amorphous SiO2 with 4.1 OH per nm², C atom (in a molecule with no bond to the surface; bonded to 3 H and O) of intact adsorbed MeOH, coverage 0.69 per nm²
functional: HSE06 ΔSCF on r²SCAN+rVV10 geometries
remark: not checked against measurements; one small patch, and a learned potential made the glass; the surface is metastable, as it has a lower form
core-level C 1s binding-energy shift (relative to C bonded to 3 H and O in gaseous MeOH): -0.31 eV

Al2O3 (amorphous, 7.2 surface OH per nm²), C atom (in a molecule with no bond to the surface; bonded to 2 O and C) of intact adsorbed CF3COOH, coverage = 0.90/nm2
functional: PBEsol ΔSCF on r²SCAN+rVV10 geometries
remark: not checked against measurements; one small patch, and a learned potential made the glass; the surface is metastable, as it has a lower form; at best metastable, as a reacted form is lower; less sure, as electrons probably drifted into a level that the hole pulls down
core-level C 1s binding-energy shift (relative to C bonded to 2 O and C in gaseous CF3COOH): -1.84 eV

clean Cu(111) surface, C atom (bonded to 3 H and P; one of 3 alike) of intact adsorbed PMe3, coverage = 1.14/nm2
functional: PBEsol ΔSCF on r²SCAN+rVV10 geometries
remark: not checked against measurements; the hole is probably overscreened in this small cell
core-level C 1s binding-energy shift (relative to C bonded to 3 H and P in gaseous PMe3, after adding the adsorbate-free surface's work function): -0.56 eV

Si(100)-(2×1), with one H on each dimer atom, C atom (in C4F5; bonded to 2 C, and to Si of the surface) of reacted hexafluorobutadiene (split into C4F5 (on Si) and F (on Si)), coverage 0.85 per nm²
functional: HSE06 ΔSCF on r²SCAN+rVV10 geometries
remark: not checked against measurements; other products may be lower
core-level C 1s binding-energy shift (relative to C bonded to 2 C and F in gaseous C4F6): -4.77 eV

Si3N4(0001) (β phase, NH2: 6.0 nm⁻², NH: 6.0 nm⁻²), C atom (in C4H10Ga; bonded to 2 H, C and Ga; one of 2 alike) of the adsorbed product of the step N-H* + GaEt3 → N-GaEt2* + C2H6, coverage = 0.67/nm2
functional: HSE06 ΔSCF on r²SCAN+rVV10 geometries
remark: not checked against measurements; the product may have lower forms
core-level C 1s binding-energy shift (relative to C bonded to 2 H, C and Ga in gaseous GaEt3): -2.25 eV

clean Rh(111) surface, C atom (in C4H4S; bonded to H and 2 C, and to Rh of the surface; one of 2 alike) of reacted thiophene (rearranged), coverage = 1.01/nm2
functional: r²SCAN ΔSCF on r²SCAN+rVV10 geometries
remark: not checked against measurements; other products may be lower
core-level C 1s binding-energy shift (relative to C bonded to H and 2 C in gaseous thiophene, after adding the adsorbate-free surface's work function): -1.20 eV
initial-state part of the C 1s shift (relative to C bonded to H and 2 C in gaseous thiophene, after adding the adsorbate-free surface's work function): 1.76 eV
final-state (screening) part of the C 1s shift (relative to C bonded to H and 2 C in gaseous thiophene, after adding the adsorbate-free surface's work function): -2.96 eV

HfO2(-111) (monoclinic, hydroxylated, 2.3 terminal OH nm⁻² + 2.3 bridging OH nm⁻²), C atom (in C2F3O2; bonded to 3 F and C) of the adsorbed product of the step OH* + CF3COOH → O2CCF3* + H2O, coverage = 0.76/nm2
functional: PBEsol ΔSCF on r²SCAN+rVV10 geometries
remark: not checked against measurements; the product may have lower forms
core-level C 1s binding-energy shift (relative to C bonded to 3 F and C in gaseous CF3COOH): -1.55 eV

bare CoSi2(111) slab whose topmost trilayer is Si–Co–Si, C atom (in C4H10AlO; bonded to H, O and 2 C) of reacted AlMe2(OiPr) (split into C4H10AlO (on Co and Si) and CH3 (on Si)), coverage = 0.91/nm2
functional: r²SCAN ΔSCF on r²SCAN+rVV10 geometries
remark: not checked against measurements; other products may be lower
core-level C 1s binding-energy shift (relative to C bonded to H, O and 2 C in gaseous AlMe2(OiPr), after adding the adsorbate-free surface's work function): -0.15 eV
initial-state part of the C 1s shift (relative to C bonded to H, O and 2 C in gaseous AlMe2(OiPr), after adding the adsorbate-free surface's work function): 1.96 eV
final-state (screening) part of the C 1s shift (relative to C bonded to H, O and 2 C in gaseous AlMe2(OiPr), after adding the adsorbate-free surface's work function): -2.11 eV

hydroxylated monoclinic ZrO2(-111), with 4.5 bridging OH per nm², C atom (in C11H24HfN3; bonded to H, 2 C and Hf; one of 5 alike) of reacted HfCp(NMe2)3 (turned into C11H24HfN3 (with H from the slab, on O)), coverage 0.75 per nm²
functional: HSE06 ΔSCF on r²SCAN+rVV10 geometries
remark: not checked against measurements; other products may be lower
core-level C 1s binding-energy shift (relative to C bonded to H, 2 C and Hf in gaseous HfCp(NMe2)3): -0.19 eV

bare AlN(10-10), C atom (in C2H6Al; bonded to 3 H and Al, and to Al of the surface) of reacted AlMe3 (split into C2H6Al (on Al and N) and CH3 (on Al)), coverage 1.08 per nm²
functional: r²SCAN ΔSCF on r²SCAN+rVV10 geometries
remark: not checked against measurements; other products may be lower
core-level C 1s binding-energy shift (relative to C bonded to 3 H and Al in gaseous AlMe3): -0.48 eV
initial-state part of the C 1s shift (relative to C bonded to 3 H and Al in gaseous AlMe3): 1.02 eV
final-state (screening) part of the C 1s shift (relative to C bonded to 3 H and Al in gaseous AlMe3): -1.50 eV

Mo(110) surface with a 1/2 ML (2×1) oxygen overlayer in threefold sites, C atom (bonded to O and Mo, and to 3 Mo of the surface) of intact adsorbed Mo(CO)6, coverage = 0.89/nm2
functional: RPBE ΔSCF on r²SCAN+rVV10 geometries
remark: not checked against measurements; at best metastable, as a reacted form is lower
core-level C 1s binding-energy shift (relative to C bonded to O and Mo in gaseous hexacarbonylmolybdenum, after adding the adsorbate-free surface's work function): -3.64 eV

C [Fd-3m], Al on C's site next to interstitial H, charge 0, atom: C with 1 H at 1.10 Å, 3 C at 1.52 to 1.54 Å and 1 Al at 2.01 Å, 1.1 Å from the defect
functional: r²SCAN ΔSCF
remark: such values missed their lab check; it made C-H's shift too negative
core-level C 1s binding-energy shift (relative to the perfect crystal): -0.13 eV

pristine surface of amorphous InGaZnO4, C atom (in C4H10Ga; bonded to 2 H, C and Ga; C-C 1.53 Å, C-Ga 1.99 Å) of reacted GaEt3 (split into C4H10Ga (on O) and C2H5 (on Ga)), coverage = 0.86/nm2
functional: HSE06 ΔSCF on r²SCAN+rVV10 geometries
remark: not checked against measurements; one small patch, and a learned potential made the glass; other products may be lower
core-level C 1s binding-energy shift (relative to C bonded to 2 H, C and Ga in gaseous GaEt3): -0.15 eV

O(2×2)/Ru(0001) surface with hcp-site O at 1/4 ML coverage, C atom (in CF; bonded to F, and to 3 Ru of the surface) of reacted CF2 (split into CF (on Ru) and F (on Ru)), coverage = 0.99/nm2
functional: r²SCAN ΔSCF on r²SCAN+rVV10 geometries
remark: not checked against measurements; other products may be lower
core-level C 1s binding-energy shift (relative to C bonded to 2 F in gaseous CF2, after adding the adsorbate-free surface's work function): -8.02 eV
initial-state part of the C 1s shift (relative to C bonded to 2 F in gaseous CF2, after adding the adsorbate-free surface's work function): -1.81 eV
final-state (screening) part of the C 1s shift (relative to C bonded to 2 F in gaseous CF2, after adding the adsorbate-free surface's work function): -6.21 eV

TiN(111) slab capped by a complete O plane in place of the next N plane, with one O–H bond per three capping O atoms, C atom (in C5H14AlO; bonded to H, O and 2 C) of reacted AlMe2(OiPr) (turned into C5H14AlO (with H from the slab, on O)), coverage = 1.08/nm2
functional: RPBE ΔSCF on r²SCAN+rVV10 geometries
remark: not checked against measurements; an idealized termination; other products may be lower; the hole is probably overscreened in this small cell
core-level C 1s binding-energy shift (relative to C bonded to H, O and 2 C in gaseous AlMe2(OiPr), after adding the adsorbate-free surface's work function): -0.58 eV

bare RuAl(110) surface, C atom (bonded to H and 2 C; one of 4 alike) of intact adsorbed MgCp2, coverage = 1.00/nm2
functional: PBEsol ΔSCF on r²SCAN+rVV10 geometries
remark: not checked against measurements; partly dissociated, with a bond stretched by over 18%; at best metastable, as a reacted form is lower
core-level C 1s binding-energy shift (relative to C bonded to H, 2 C and Mg in gaseous MgCp2, after adding the adsorbate-free surface's work function): -1.30 eV